DFT results

According to DFT-PBE, AlInN2 [Cm] has a mixing energy relative to InN and AlN in the P63mc structure of 85.24 meV atom⁻¹.

At the DFT-PBE level, Al3InN4 [Cm] shows a mixing energy relative to InN and AlN in the P63mc structure of 83.36 meV atom⁻¹.